Computed values

DFT (LDA) run on RbGdS2 (R-3m, No. 166) finished: largest local spin magnetic moment μ_spin = 6.910 Bohr magnetons